Within optB86b-vdW on r²SCAN geometries, Co diffusion via vacancies in Ni-Al compound NiAl in Pm3̄m (substituting for Al, as a complex with a vacant Al site) (remark: the same calculation in r2SCAN missed its lab check; an upper bound) is found to have a Q at fixed vacancy concentration of 1.71 eV.